| Crystal | Symmetry | Functional | Result |
|---|---|---|---|
| orthorhombic Cs$_{2}$InSb | Amm2 | RPA@r²SCAN | E$_{f}$ -0.43 eV atom⁻¹ |
| orthorhombic TaNbV$_{2}$O$_{10}$ | Amm2 | DFT-r2SCAN | lowest ω$_{opt}$(Γ) (< 0 if imaginary) -81.50 1/cm; relative permittivity ε$_{r}$ (electronic contribution, averaged over directions) 4.857; long-wavelength refractive index n$_{∞}$ averaged over polarisation directions 2.204 |
| Cs2KMoBrF5 | I4mm | PBEsol+SOC | magnetic moment per atom 0.30 Bohr magnetons per atom |
| monoclinic Mg$_{5}$ZnS$_{2}$Te$_{4}$ | Cm | r²SCAN+rVV10 | effective mass of electrons 0.23 mₑ |